Computed values

bare TiN(100), surface N atom (bonded to 5 Ti, and to C of the adsorbate; 0.1 Å below the adsorbate-free surface's top heavy atom) beside intact adsorbed CF, coverage 0.86 per nm²
functional: r2SCAN+rVV10
remark: at best metastable, as a reacted form is lower
shortest N-Ti bond distance: 2.07 Å
maximum bond distance r_max(N–Ti): 2.21 Å
substrate–adsorbate bond distance d(N–C): 1.38 Å